ordered Hf0.5Ti0.5O2, thin film exposing the (001) face, about 7 Å thick (on the ordered crystal's own axes), with Se for the outermost O
functional: WC
ionization energy: 5.97 eV

rhombohedral aluminium carbide [No. 166], (11-20) surface, 6.7 Å film
functional: DFT-HSE06
ionization energy: 5.24 eV

chalcopyrite cadmium tin arsenide, (110) surface, 6.5 Å film
functional: DFT-PBEsol
ionization energy: 4.98 eV

GeSi2N4 [No. 11], (010) surface, 5.9 Å film
functional: PBE+D3
ionization energy: 6.05 eV

CdZnO2 [P3m1], (11-20) surface, 6.7 Å film
functional: DFT-r2SCAN
ionization energy: 5.86 eV

BiSb3SeSTe4, ultrathin sheet
functional: DFT-PBEsol
ionization energy: 5.01 eV

In3PAsSb [No. 44], (100) surface, 6.6 Å film
functional: DFT-PBE
ionization energy: 4.67 eV

zinc-blende aluminum arsenide [No. 216], (110) surface, 6.0 Å film
functional: DFT (LDA)
ionization energy: 5.55 eV
measured: AlAs (F-43m): ionisation energy 6 eV

SrMg2N2 [No. 164], (11-20) surface, 5.5 Å film
functional: DFT-PBEsol
ionization energy: 2.77 eV

ordered SnSe0.5S1.5 [No. 164], ultrathin sheet, 1 layer
functional: PBE0@PBE
ionization energy: 7.35 eV

rutile-type silicon dioxide, (001) surface, 6.7 Å film
functional: DFT-PBE
ionization energy: 6.93 eV
measured: SiO2 (amorphous): ionisation energy 9.4 eV

MgSiN2 [R-3m], (11-20) surface, 7.1 Å film
functional: DFT-PBE
ionization energy: 4.28 eV

antifluorite disodium oxide, (111) surface, 19.2 Å film
functional: DFT-PBEsol
ionization energy: 3.10 eV

ordered GaTe0.5Se0.5 [No. 186], ultrathin sheet, 2 layers
functional: r2SCAN+D3(BJ)
remark: doubtful
ionization energy: 5.03 eV

SnGe2SeTe2 [No. 156], (11-20) surface, 8.5 Å film
functional: DFT-PBE
ionization energy: 4.77 eV

GeSb2S2Te2 [No. 160], ultrathin sheet, 2 layers
functional: HSE03
remark: doubtful
ionization energy: 6.53 eV